Computed values

Rb2ZrSe3 (space group C2/c, No. 15)
functional: r²SCAN+rVV10
bulk modulus K: 23 GPa

Fe2Ga3 (space group P-3m1)
functional: PBEsol
bulk modulus K: 123 GPa

MgIrGa (space group Pnma, No. 62)
functional: r²SCAN
bulk modulus K: 119 GPa

SrCa3O4 (space group Cmmm, No. 65)
functional: r²SCAN
bulk modulus K: 110 GPa